HfO2 in Pca21, N on O's site, charge +2, at a 3-fold site of O, C1 symmetry
functional: r2SCAN
bond length N-O (at the defect): 1.406 Å
net spin moment: 1 μB